Calculated properties

With rev-vdW-DF2, we obtain for the band of the O-H stretch of weakly hydrogen-bonded OH bonded to Si (the lower in wavenumber of 2 such; 4 modes per cell) at the reacting site before the step O-H* + HfCp2Cl2 → O-Hf(C5H5)2Cl* + HCl on Q³ α-cristobalite SiO2(101) surface (4.9 SiOH nm⁻²) (computational cell 1.6 nm² in area) (remark: not checked against measurements) an infrared intensity (per cell, field normal to the surface) of 66 km/mol.